DFT results

Compound, Symmetry, Functional, Result
monoclinic C15H10N2O2S, Cc, r2SCAN+rVV10, splitting of the top two valence bands 0.00 eV
tetragonal La2GeSe, P4/mmm, DFT-HSE06, calculated energy gap 0.0 eV